Calculated properties

According to TPSS, Ga2At3 (space group I41/amd) (remark: doubtful) has a density of states within about 0.2 eV of the Fermi level of 0.146 states/eV per atom.